compound	case	theory	remark	net s spin on the atom (in its PAW sphere) [electrons]	net p spin on the atom (in its PAW sphere) [electrons]	net d spin on the atom (in its PAW sphere) [electrons]
amorphous phase of InGaZnO4 (270 K/ps quench)	In atom (neighbours O at 2.10, 2.16, 2.22, 2.23, 2.24 and 2.27 Å; nearest metal Zn at 3.09 Å; 5.0 Å from the defect) at an O vacancy (charge +1; the missing O was bonded to 2 In, 1 Ga and 1 Zn; nearest metals Ga at 1.9 Å, Zn at 2.0 Å, In at 2.2 Å, In at 2.3 Å and In at 3.7 Å)	LAK on r²SCAN geometries	a learned potential made the glass; it may ionize in a larger cell; this form is never the stable one in HSE06	0.007	0.003	0.001